First-principles data

Task: estimate the r²SCAN with HSE06 band edges result for interstitial Ti in Hf3TiO8 [P-1] (in the growth that favours it most) (remark: further charges may be stable).
Answer: formation energy with Fermi level in mid gap -0.70 eV